r2SCAN+rVV10 gives the band of the Si-O stretch of OH bonded to Si (mixed with the bend of OH bonded to Si; motion of the slab's own bonds; the highest in wavenumber of 3 such; one mode per cell) at the reacting site after the step O-HfBr3* + H → O-HfBr2* + HBr (earlier: HfBr4 binds at O-H and loses Br as HBr) on Q³ α-cristobalite SiO₂(101) surface (4.9 SiOH nm⁻²) (cell area 1.6 nm²) (remark: not checked against measurements; the product may have lower forms) an infrared band strength per cell for out-of-plane polarisation of 7.5 km/mol.